Simulation summary

| formula | case | method | remark | 0 K thermochemical threshold energy [eV] |
|---|---|---|---|---|
| the gas-phase dissociative ionization e⁻ + BFCl → BCl⁺ + F + 2 e⁻ | - | CCSD(T)//ωB97X-D3(BJ) | not checked against measurements | 15.24 |
| the gas-phase dissociative electron attachment e⁻ + ReS3 → ReS2 + S⁻ | - | ωB97M-V//ωB97X-D3(BJ) | not checked against measurements | 2.64 |
| the gas-phase dissociative electron attachment e⁻ + Hf(OMe)4(NHMe2) → Hf(OMe)3(NHMe2) + OCH3⁻ | - | B2GP-PLYP-D3(BJ)//ωB97X-D3(BJ) | not checked against measurements | 3.72 |
| dissociative electron attachment to gas-phase C2F5Br yielding C2F5⁻ + Br | parent molecule: bromopentafluoroethane | PBE0-D3(BJ)//ωB97X-D3(BJ) | not checked against measurements | 1.20 |
| Cl⁻ + MoCl3(NH2)⁺ ion-pair channel of gas-phase MoCl4(NH2) under electron impact | - | PBE0-D3(BJ)//ωB97X-D3(BJ) | not checked against measurements | 6.95 |
| gas-phase ion-pair process e⁻ + SiCl2(NCO) → SiCl2⁺ + NCO⁻ + e⁻ | - | r2SCAN-D4//ωB97X-D3(BJ) | not checked against measurements | 9.34 |
| dissociative electron attachment to gas-phase InFCl yielding InF⁻ + Cl | - | ωB97M-V//ωB97X-D3(BJ) | not checked against measurements | 1.55 |
| gas-phase dissociative electron attachment e⁻ + Ru(NMe2)2 → Ru(NMe2) + NMe2⁻ | - | ωB97M-V//ωB97X-D3(BJ) | not checked against measurements | 2.32 |
| gas-phase dissociative electron attachment e⁻ + Y(SMe)3 → Y(SMe)2 + SMe⁻ | - | ωB97M-V//ωB97X-D3(BJ) | not checked against measurements | 2.07 |
| loss of F⁻ from CF3Cl on gas-phase electron attachment to leave neutral CF2Cl | - | B2GP-PLYP-D3(BJ)//ωB97X-D3(BJ) | not checked against measurements | 1.77 |
| the gas-phase dissociative ionization e⁻ + GeH2(NH3) → GeH2 + NH3⁺ + 2 e⁻ | - | B2GP-PLYP-D3(BJ)//ωB97X-D3(BJ) | not checked against measurements | 10.96 |
| the gas-phase ion-pair formation e⁻ + GeOBr → GeO⁺ + Br⁻ + e⁻ | - | B2GP-PLYP-D3(BJ)//ωB97X-D3(BJ) | not checked against measurements | 8.41 |
| process e⁻ + Al(SiH3)2 → Al(SiH3)⁻ + SiH3 (DEA, gas phase) | - | CCSD(T)//ωB97X-D3(BJ) | not checked against measurements | 0.92 |
| Cl⁻ + AsFCl⁺ ion-pair channel of gas-phase AsFCl2 under electron impact | - | PBE0-D3(BJ)//ωB97X-D3(BJ) | not checked against measurements | 8.66 |
| process e⁻ + SbH2(NH2) → SbH2 + NH2⁻ (dissociative attachment, gas phase) | - | B2GP-PLYP-D3(BJ)//ωB97X-D3(BJ) | not checked against measurements | 1.87 |
| the gas-phase dissociative ionization e⁻ + Si(O)MeF → SiOF + CH3⁺ + 2 e⁻ | - | PBE0-D3(BJ)//ωB97X-D3(BJ) | not checked against measurements | 13.68 |
| SnCl3 + rearranged SiH3O⁺ + 2e⁻ channel in the electron ionization of gas-phase SnCl3(OSiH3) | - | PBE0-D3(BJ)//ωB97X-D3(BJ) | not checked against measurements | 9.88 |
| the gas-phase dissociative ionization e⁻ + CoI3 → CoI2⁺ + I + 2 e⁻ | - | ωB97M-V//ωB97X-D3(BJ) | not checked against measurements; includes a large, rough spin-orbit shift; a ground state's spin is unsure | 10.19 |
| gas-phase electron-impact dissociative ionization BH(OH2) + e⁻ → H⁺ + B(OH2) + 2e⁻ | - | B2GP-PLYP-D3(BJ)//ωB97X-D3(BJ) | not checked against measurements; a structure keeps a stray imaginary mode; the neutral has a lower form | 17.11 |
| gas-phase dissociative ionization e⁻ + Ge(CH2Ph)Cl3 → Ge(CH2Ph)Cl2 + Cl⁺ + 2 e⁻ | - | ωB97M-V//ωB97X-D3(BJ) | not checked against measurements | 16.96 |
| gas-phase ion-pair formation e⁻ + BH3(NMe3) → BH2(NMe3)⁺ + H⁻ + e⁻ | - | r2SCAN-D4//ωB97X-D3(BJ) | not checked against measurements | 8.79 |
| gas-phase electron-impact dissociative ionization SnH3(CF3) + e⁻ → H⁺ + SnH2(CF3) + 2e⁻ | - | CCSD(T)//ωB97X-D3(BJ) | not checked against measurements | 16.84 |
| gas-phase dissociative ionization e⁻ + PCl2(NHtBu) → PCl2⁺ + NHtBu + 2 e⁻ | - | r2SCAN-D4//ωB97X-D3(BJ) | not checked against measurements | 11.72 |
| loss of H⁻ from IrHCl2 on gas-phase electron attachment to leave neutral IrCl2 | - | PBE0-D3(BJ)//ωB97X-D3(BJ) | not checked against measurements | 2.11 |
| Cl⁻ formation via the gas-phase ion-pair process TiCl + e → Cl⁻ + Ti⁺ + e | - | ωB97M-V//ωB97X-D3(BJ) | not checked against measurements; unsure, as CCSD(T) disagrees | 7.35 |
| the gas-phase ion-pair formation e⁻ + Ti(OEt)4 → Ti(OEt)3⁺ + OEt⁻ + e⁻ | - | r2SCAN-D4//ωB97X-D3(BJ) | not checked against measurements | 8.76 |
| gas-phase ion-pair formation e⁻ + Ni(dmap) → Ni⁻ + dmap⁺ (rearranged) + e⁻ | dmap: 1-dimethylamino-2-propoxo | B2GP-PLYP-D3(BJ)//ωB97X-D3(BJ) | not checked against measurements; the double hybrid and the other functionals disagree; spin-contaminated; an electronic state is unsure | 6.44 |
| dissociative electron attachment to gas-phase Mo(O)H yielding MoH⁻ + O | - | B2GP-PLYP-D3(BJ)//ωB97X-D3(BJ) | not checked against measurements; a ground state's spin is unsure; spin-contaminated | 5.66 |
| dissociative ionization of gaseous MoH by electron impact to give Mo + H⁺ + 2 e⁻ | - | r2SCAN-D4//ωB97X-D3(BJ) | not checked against measurements | 15.91 |
| the gas-phase ion-pair formation e⁻ + Co(CO) → Co⁻ + CO⁺ + e⁻ | - | PBE0-D3(BJ)//ωB97X-D3(BJ) | not checked against measurements | 14.19 |
| the gas-phase ion-pair formation e⁻ + ZrCp(NMe2)2 → ZrCp(NMe2)⁺ (rearranged) + NMe2⁻ + e⁻ | - | PBE0-D3(BJ)//ωB97X-D3(BJ) | not checked against measurements | 8.48 |
| gas-phase dissociative electron attachment e⁻ + n-C3F7I → CF3CF2CFI⁻ + F | parent molecule: heptafluoro-1-iodopropane | PBE0-D3(BJ)//ωB97X-D3(BJ) | not checked against measurements | 2.50 |